WVO<sub>4</sub> [I4<sub>1</sub>md] / r2SCAN+D3(BJ) / mean density of states in a window of roughly ±0.4 eV centred on E<sub>F</sub> 0.351 states/eV per atom
Zr2NiSi3 [Fmmm], neutral Si vacancy (site 2 of 2), 24-atom cell / PBEsol / mean density of states in a window of roughly ±0.4 eV centred on E<sub>F</sub> 0.454 states/eV per atom